DFT results

DFT-HSE06 predicts that the $\mathrm{N_{O}}$-$\mathrm{Zr_{Al}}$ associate in alpha-aluminum(III) oxide (R$\bar{3}$c) (charge +1, spin 1/2, about C1 symmetry, nucleus: O with 4 Al at 1.87 to 2.00 Å, 2.73 Å from the atom with the most spin) has a smallest-magnitude principal value of the ¹⁷O hyperfine tensor of -1.03 MHz, an intermediate-magnitude principal value of the ¹⁷O hyperfine tensor of -1.05 MHz, a largest-magnitude principal value of the ¹⁷O hyperfine tensor of -11.2 MHz and an A$_{iso}$^core(¹⁷O) of 2.49 MHz. DFT-HSE06 gives Ti on Hf's site in HfO2 (Pca21) (charge -2, spin 1, about C1 symmetry, nucleus: O with 2 Hf at 2.03 to 2.04 Å and 1 Ti at 2.15 Å, 2.15 Å from the atom with the most spin) (remark: the electron may be partly the host's own) a smallest-magnitude principal value of the ¹⁷O hyperfine tensor of 3.11 MHz, an intermediate-magnitude principal value of the ¹⁷O hyperfine tensor of 3.58 MHz, a largest-magnitude principal value of the ¹⁷O hyperfine tensor of 4.21 MHz and an A$_{iso}$^core(¹⁷O) of -0.14 MHz. DFT-HSE06 gives the $\mathrm{Ge_{Zr}}$-$\mathrm{Sr_{Zr}}$ associate in baddeleyite (zirconium(IV) oxide) (charge -1, spin 1/2, about C1 symmetry, nucleus: O with 3 Zr at 2.05 to 2.18 Å, 2.72 Å from the atom with the most spin) (remark: this charge is never the stable one) a smallest-magnitude principal value of the ¹⁷O hyperfine tensor of 0.01 MHz, an intermediate-magnitude principal value of the ¹⁷O hyperfine tensor of -0.05 MHz, a largest-magnitude principal value of the ¹⁷O hyperfine tensor of -7.62 MHz and an A$_{iso}$^core(¹⁷O) of 1.93 MHz. DFT-HSE06 predicts that F on O's site next to Y on Hf's site in HfSiO4 (I41/amd) (charge +1, spin 1/2, about Cs symmetry, nucleus: O with 1 Si at 1.69 Å, 1 Hf at 2.27 Å and 1 Y at 2.45 Å, with the most spin) has a smallest-magnitude principal value of the ¹⁷O hyperfine tensor of 63.2 MHz, an intermediate-magnitude principal value of the ¹⁷O hyperfine tensor of 63.8 MHz, a largest-magnitude principal value of the ¹⁷O hyperfine tensor of -262 MHz and an A$_{iso}$^core(¹⁷O) of 91.3 MHz. DFT-HSE06 predicts that the $\mathrm{Mn_{Hf}}$ defect in hafnium zirconate (Pc) (polar orthorhombic phase, Hf and Zr in alternate (001) planes, charge 0, spin 3/2, about C1 symmetry, nucleus: O with 1 Mn at 1.90 Å, 1 Hf at 2.07 Å and 1 Zr at 2.21 Å, 1.9 Å from the atom with the most spin) has a smallest-magnitude principal value of the ¹⁷O hyperfine tensor of -1.58 MHz, an intermediate-magnitude principal value of the ¹⁷O hyperfine tensor of -4.60 MHz, a largest-magnitude principal value of the ¹⁷O hyperfine tensor of 10.8 MHz and an A$_{iso}$^core(¹⁷O) of -1.85 MHz.